Simulation summary

Crystal	System	Functional	Shortest Cl–Co distance between the molecule and the surface (Cl in the molecule, Co in the surface) [Å]
wz-CoO(0001) with 5.7 bridging OH nm⁻², as a model of the native oxide on cobalt	HfCl4 adsorbed on a full inhibitor layer of acetylacetone (enol) (bound by Hacac + OH* → C5H7O2* + H2O; 2.8 per nm²), less one molecule per cell,, 1.40 nm² surface unit cell	r2SCAN+rVV10	2.34